## monoclinic Cu1 Pt2 Zn4 [P2_1/c, monoclinic]
DFT-r2SCAN results
enthalpy of formation: -0.34 eV per atom